First-principles data

Ca2Pt2Ga (space group C2/c) by r2SCAN => ρ 8.50 g/cm^3, E_hull (compound itself excluded from the hull) -59 meV atom⁻¹, crystal binding energy relative to isolated atoms 4.73 eV atom⁻¹, electronic density of states at the Fermi level N(EF) 0.30 per eV per atom
ScFeRh2 (space group Fm-3m, cubic) by r2SCAN => ρ 8.57 g/cm^3, crystal binding energy relative to isolated atoms 5.51 eV atom⁻¹, electronic density of states at the Fermi level N(EF) 0.446 per eV per atom
cubic cesium tin bromide (space group Pm-3m, cubic) by r2SCAN+rVV10 => ρ 4.24 g/cm^3, E_hull (compound itself excluded from the hull) 6 meV atom⁻¹, crystal binding energy relative to isolated atoms 3.09 eV atom⁻¹
Rb2HfF6 (rubidium hexafluorohafnate) (space group Fm-3m, cubic) by r2SCAN => ρ 4.52 g/cm^3, E_hull (compound itself excluded from the hull) 51 meV atom⁻¹, crystal binding energy relative to isolated atoms 5.11 eV atom⁻¹
Pd3BeH (space group P4/mmm, tetragonal) by r2SCAN => ρ 10.01 g/cm^3, E_hull (compound itself excluded from the hull) 5 meV atom⁻¹, crystal binding energy relative to isolated atoms 4.02 eV atom⁻¹, electronic density of states at the Fermi level N(EF) 0.23 per eV per atom
CaY2Se4 (space group I-42d) by r2SCAN => ρ 5.26 g/cm^3, E_hull (compound itself excluded from the hull) 60 meV atom⁻¹, crystal binding energy relative to isolated atoms 5.09 eV atom⁻¹ [measured: CaY2Se4 (Yb3Se4 type): density = 4.47 g/cm³ (X-ray)]
BaGa2Po4 (space group I422, tetragonal) by r2SCAN+rVV10 => ρ 7.12 g/cm^3, E_hull (compound itself excluded from the hull) 6 meV atom⁻¹, crystal binding energy relative to isolated atoms 3.28 eV atom⁻¹
C3SeBr (space group C2/c, monoclinic) by PBE+D3 => ρ 3.59 g/cm^3